{"compound": "copper dibromide (CuBr2)", "space_group": "C2/m", "method": "rev-vdW-DF2", "near-Fermi-level density of states (DOS, window half-width ≈ 0.2 eV) [states/eV per atom]": 0.664, "average band velocity magnitude at E_F [10⁵ m/s]": 3.546}
{"compound": "Ag2Sn5", "space_group": "C2/m", "system": "keeping the Ag2In5 lattice", "method": "LDA", "remark": "doubtful", "near-Fermi-level density of states (DOS, window half-width ≈ 0.2 eV) [states/eV per atom]": 0.418}
{"compound": "Ti4GaC2O", "space_group": "P-6m2", "method": "r2SCAN", "near-Fermi-level density of states (DOS, window half-width ≈ 0.2 eV) [states/eV per atom]": 0.360, "Voigt–Reuss–Hill shear modulus [GPa]": 136.3, "VRH Young's modulus [GPa]": 328.4, "elastic stiffness coefficient c11 [GPa]": 390.2, "elastic stiffness coefficient c12 [GPa]": 87.04, "elastic stiffness coefficient c13 [GPa]": 88.53}
{"compound": "CaRhH6", "space_group": "R-3m", "method": "PBEsol", "near-Fermi-level density of states (DOS, window half-width ≈ 0.2 eV) [states/eV per atom]": 0.157}
{"compound": "hcp aluminium", "system": "under +5.4% shear between [0001] and [11-20]", "method": "WC", "near-Fermi-level density of states (DOS, window half-width ≈ 0.2 eV) [states/eV per atom]": 0.424, "average band velocity magnitude at E_F [10⁵ m/s]": 14.45, "shear stress [GPa]": 0.530}
{"compound": "ordered Hf0.5Zr0.5I2Cl", "space_group": "C2", "system": "(001) biaxial strain, ε = -2%", "method": "optB88-vdW", "remark": "doubtful", "near-Fermi-level density of states (DOS, window half-width ≈ 0.2 eV) [states/eV per atom]": 0.507}
{"compound": "V2Ir3Zn", "space_group": "P4/mmm", "system": "at 3 GPa", "method": "rSCAN", "near-Fermi-level density of states (DOS, window half-width ≈ 0.2 eV) [states/eV per atom]": 0.856}
{"compound": "ScTiNi4Al2", "space_group": "P-6m2", "method": "PBEsol", "near-Fermi-level density of states (DOS, window half-width ≈ 0.2 eV) [states/eV per atom]": 0.824, "Voigt–Reuss–Hill shear modulus [GPa]": 52.79, "VRH Young's modulus [GPa]": 141.5, "elastic stiffness coefficient c11 [GPa]": 240.6, "elastic stiffness coefficient c12 [GPa]": 112.0, "elastic stiffness coefficient c13 [GPa]": 102.0}
{"compound": "γ-manganese monosulfide", "method": "WC", "remark": "not the ground state", "near-Fermi-level density of states (DOS, window half-width ≈ 0.2 eV) [states/eV per atom]": 0.517, "average band velocity magnitude at E_F [10⁵ m/s]": 1.872, "spin polarization P close to the Fermi level [%]": -46.93}
{"compound": "CrIrTe", "space_group": "Cmcm", "method": "SCAN+rVV10", "near-Fermi-level density of states (DOS, window half-width ≈ 0.2 eV) [states/eV per atom]": 0.335}
{"compound": "Cu7Cd", "space_group": "Fm-3m", "system": "under uniaxial strain of -0.75% in the [001] direction", "method": "PBEsol", "near-Fermi-level density of states (DOS, window half-width ≈ 0.2 eV) [states/eV per atom]": 0.312, "ΔE vs. the undeformed cell [meV/atom]": 0.145, "tension-positive uniaxial stress [GPa]": -0.511}
{"compound": "Hf4TiV", "space_group": "Amm2", "method": "WC", "near-Fermi-level density of states (DOS, window half-width ≈ 0.2 eV) [states/eV per atom]": 1.426, "spin polarization P close to the Fermi level [%]": -20.64, "maximum atom-resolved spin moment [μB]": 2.006}